DFT results

Formula	Space group	System	Theory	Workfunction [eV]
TiP2	Pnma	(210) facet, outermost layer half a plane of P, subsurface P	r2SCAN meta-GGA	4.77